Calculated properties

Calculations on the (0001) TaSn2 surface [P6222, hexagonal] (d_slab = 12.3 Å) with optPBE-vdW yield a WF of 4.38 eV.
Calculations on the (110) surface of Mg4Rh5Ge [P4/mmm] (8.6 Å film) with DFT (r2SCAN) yield a WF of 4.37 eV.
With SOGGA, we obtain for the (11-20) Zr2Pd3NiAl2 surface [P3m1, trigonal] (d_slab = 6.3 Å) a WF of 4.33 eV.
With vdW-DF2, we obtain for the (10-10) surface of MoCo5 [P-62m] (7.5 Å film) a WF of 4.95 eV.
Calculations on the (11-20) CaVB4 surface [P6/mmm, hexagonal] (d_slab = 9.1 Å) with vdW-DF-cx yield a WF of 3.50 eV.
Calculations on the (11-20) Ti4BiN2S surface [P-6m2, hexagonal] (d_slab = 8.0 Å) with hybrid DFT (HSE06) yield a WF of 3.80 eV.
With DFT (r2SCAN), we obtain for the (100) MnFeSn4 surface [I422, tetragonal] (d_slab = 6.5 Å) a WF of 4.23 eV.
Calculations on the (10-11) CoCu4 surface [R-3m, rhombohedral] (d_slab = 8.6 Å) with DFT (r2SCAN) yield a WF of 4.47 eV.
With DFT (r2SCAN), we obtain for the (110) Y3Cu surface [P4/mmm, tetragonal] (d_slab = 12.2 Å) a WF of 2.91 eV.
Calculations on the (11-20) surface of Ca3InO [P63/mmc] (13.7 Å film) with DFT-PBEsol yield a WF of 3.29 eV.
With MGGAC, we obtain for the (110) surface of LaSb [P4/mmm] (17.5 Å film) (remark: doubtful) a WF of 3.44 eV.
Calculations on an ultrathin sheet of VSb3Se8 [R-3m, rhombohedral] (2-layer) with DFT (LDA) yield a WF of 5.54 eV.
Calculations on the (10-10) Au5Cu surface [P-62m, hexagonal] (d_slab = 4.2 Å) with r²SCAN+SOC (remark: doubtful) yield a WF of 5.31 eV.
Calculations on the (100) Ca2Pd2In3 surface [C2/m, monoclinic] (d_slab = 9.5 Å) with hybrid DFT (HSE06) yield a WF of 3.37 eV.
Calculations on the (100) Hf2PdGe2 surface [P4/mbm, tetragonal] (d_slab = 13.1 Å) with hybrid DFT (HSE06) yield a WF of 3.53 eV.
Calculations on the (11-20) La2PdAgGe2 surface [P-6m2, hexagonal] (d_slab = 4.4 Å) with hybrid DFT (HSE06) yield a WF of 3.88 eV.
With hybrid DFT (HSE06), we obtain for a (100)-cut slab of Ba3AuAg3 (~11 Å thick, indexed on the ordered crystal's axes, outermost Ag replaced by Zn) (remark: doubtful: this k-mesh is coarse for a metal) a WF of 2.45 eV.
With AM05, we obtain for the (110) Sc2RuCo surface [Fm-3m, cubic] (d_slab = 11.0 Å) a WF of 3.44 eV.
With hybrid DFT (HSE06), we obtain for the (10-10) surface of Y2NO [R-3m] (9.8 Å film) a WF of 3.33 eV.
Calculations on the (010) Ir5RhAl6 surface [Cmmm, orthorhombic] (d_slab = 12.7 Å) with r²SCAN+SOC yield a WF of 5.06 eV.
With r²SCAN+SOC, we obtain for the (101) Ag3Cu surface [P4/nmm, tetragonal] (d_slab = 8.4 Å) a WF of 4.27 eV.
Calculations on the (110) FeCoNi4 surface [Pmm2, orthorhombic] (d_slab = 4.0 Å) with r²SCAN+rVV10 yield a WF of 5.01 eV.
Calculations on the (110) surface of LiZrPtGa [F-43m] (11.1 Å film) with DFT (r2SCAN) yield a WF of 3.22 eV.
With DFT (LDA), we obtain for the (10-10) LaNi2Ga surface [P63/mmc, hexagonal] (d_slab = 14.4 Å) a WF of 3.66 eV.
With hybrid DFT (HSE06), we obtain for the (100) ScCuB surface [Cmcm, orthorhombic] (d_slab = 6.8 Å) a WF of 4.01 eV.
With DFT (r2SCAN), we obtain for the (100) Pt2Al surface [Pnma, orthorhombic] (d_slab = 5.4 Å) (remark: doubtful: the cells may differ in a second way, such as a distortion that only some of them made, so their differences needn't come from the stated change) a WF of 4.64 eV.
Calculations on the (11-20) surface of YZrB4 [P6/mmm] (8.0 Å film) with hybrid DFT (HSE06) yield a WF of 3.34 eV.
With TASK, we obtain for a (110) film of Ta3W (about 9 Å thick) a WF of 4.61 eV.
With optB88-vdW, we obtain for the (0001) PtPd3Bi8 surface [R-3, rhombohedral] (d_slab = 3.9 Å) (remark: doubtful) a WF of 4.09 eV.
With hybrid DFT (HSE06), we obtain for the (110) TaRuCoGa surface [F-43m, cubic] (d_slab = 8.5 Å) (remark: doubtful) a WF of 4.43 eV.
With optB88-vdW, we obtain for an ultrathin sheet of GeSSe [Pmm2, orthorhombic] (2-layer) (remark: doubtful) a WF of 4.48 eV.
Calculations on a (110) film of MnBiO4 (about 8 Å thick (on the ordered crystal's own axes), with S for the outermost O) with DFT (r2SCAN) yield a WF of 5.72 eV.